Calculated properties

| crystal | method | remark | Sb-on-Cu defect formation energy E_f (chemical potentials: gas-phase SbH3 − 3/2 H2 for Sb, elemental solid for Cu) [eV] |
|---|---|---|---|
| Cu(100) with one Cu atom 5.4 Å below the surface replaced by Sb | RPBE on rescaled rev-vdW-DF2 geometries | the same calculation in rev-vdW-DF2 missed its lab check on pure metals | -0.51 |